According to DFT-r2SCAN, InGaZnO4 (space group R3m) doped with 1.4×10²¹ cm⁻³ Nb on 11.1% of the Ga sites (Ga and Zn on separate crystal planes, periodically arranged neutral dopants, cell fixed to the undoped r2SCAN one, site point group m, spin-orbit interaction omitted) (remark: not checked against measurements; another form is close in energy, and other methods may prefer it) has a net magnetic moment per dopant of 1.01 Bohr magnetons, a μ(Nb) of 0.76 Bohr magnetons and a moment carried by the atoms neighbouring niobium of 0.05 Bohr magnetons. At the PBE0-D3(BJ) level, gaseous Mo(CO)5(PF3) shows a dipole moment μ of 0.16 D, an energy of the highest-lying occupied molecular orbital of -7.32 eV, a computed HOMO-LUMO separation of 5.43 eV, a ZPE correction to the electronic energy of 137.2 kJ/mol, a standard molar entropy at 298 K of 563 J/(mol K) and a harmonic ν̃ of the most intense IR band of 2094 1/cm.